Computed values

Within rVV10, ZnSn3O4 (P4mm) (at 4.5 GPa) is found to have an electron effective mass of 0.46 mₑ.
InO4ScZn (R3m, No. 160) was studied in GGA-PBE, where its electron effective mass equals 0.26 mₑ.
GaN2Y (Pmc2_1, No. 26) was studied in DFT-LDA, where its electron effective mass equals 0.25 mₑ.
Within vdW-DF2, O3PbSn (Pca2_1, No. 29) is found to have an electron effective mass of 0.60 mₑ.